Compound	Symmetry	Theory	Remark	Result
Tl2Ba2O5	Pnma	DFT-r2SCAN	-	elastic stiffness C44 30.2 GPa; elastic stiffness C55 32.7 GPa; elastic stiffness C66 30.7 GPa
Nd₂(SO₄)₃ (neodymium sulfate)	C2/c	DFT-r2SCAN	-	elastic stiffness C11 139 GPa; elastic stiffness C12 45.2 GPa; elastic stiffness C13 15.9 GPa; elastic stiffness C22 141 GPa; elastic stiffness C23 42.2 GPa; elastic stiffness C33 98.0 GPa
NbON (niobium oxynitride)	P1	DFT-r2SCAN	-	elastic stiffness C45 2.5 GPa; elastic stiffness C46 -2.2 GPa; elastic stiffness C56 1.8 GPa
Y₃Ir₇Zn₂	R-3m	DFT-r2SCAN	-	elastic stiffness C11 331 GPa; elastic stiffness C12 151 GPa; elastic stiffness C13 125 GPa; elastic stiffness C33 349 GPa; elastic stiffness C44 57.4 GPa; elastic stiffness C14 13.1 GPa
cotunnite-type SnCl2	Pnma	r2SCAN+rVV10	-	elastic stiffness C44 10.3 GPa; elastic stiffness C55 4.4 GPa; elastic stiffness C66 23.4 GPa
DyNiP	P6₃/mmc	DFT-r2SCAN	-	elastic stiffness C11 256 GPa; elastic stiffness C12 107 GPa; elastic stiffness C13 91.8 GPa; elastic stiffness C33 161 GPa; elastic stiffness C44 73.5 GPa
La₃Ni₃Al	Cmcm	DFT-r2SCAN	-	elastic stiffness C11 85.2 GPa; elastic stiffness C12 73.4 GPa; elastic stiffness C13 60.3 GPa; elastic stiffness C22 71.0 GPa; elastic stiffness C23 51.1 GPa; elastic stiffness C33 81.4 GPa
Ta₄VSi₃	I4/mcm	DFT-r2SCAN	-	elastic stiffness C11 417 GPa; elastic stiffness C12 155 GPa; elastic stiffness C13 120 GPa; elastic stiffness C33 401 GPa; elastic stiffness C44 102 GPa; elastic stiffness C66 156 GPa
Ta₂V₃Si	P6₃/mmc	DFT-r2SCAN	-	elastic stiffness C11 276 GPa; elastic stiffness C12 160 GPa; elastic stiffness C13 155 GPa; elastic stiffness C33 390 GPa; elastic stiffness C44 87.6 GPa
VNi6Sb	P4/mmm	DFT-r2SCAN	-	elastic stiffness C11 300 GPa; elastic stiffness C12 157 GPa; elastic stiffness C13 166 GPa; elastic stiffness C33 271 GPa; elastic stiffness C44 90.5 GPa; elastic stiffness C66 122 GPa
brookite (titanium dioxide)	-	DFT-r2SCAN	-	elastic stiffness C44 88.6 GPa; elastic stiffness C55 109 GPa; elastic stiffness C66 105 GPa
Zn₅Ga	P4/mmm	DFT-r2SCAN	elastically unstable	elastic stiffness C11 95.2 GPa; elastic stiffness C12 88.8 GPa; elastic stiffness C13 55.2 GPa; elastic stiffness C33 142 GPa; elastic stiffness C44 -17.3 GPa; elastic stiffness C66 44.6 GPa